At the r²SCAN level, a Va_Co⁰ center in As2CoLa (P4/nmm) (32-atom cell) (remark: doubtful) shows a density of states within about 0.4 eV of the Fermi level of 0.546 states/eV per atom, a spin polarisation near the Fermi level of 0.80 %, a net spin moment of the cell of 4.608 μB and a largest spin moment on one atom of 1.165 μB. At the LDA level, Mg3Rh4Ti (P4/mmm) shows a density of states within about 0.4 eV of the Fermi level of 0.426 states/eV per atom.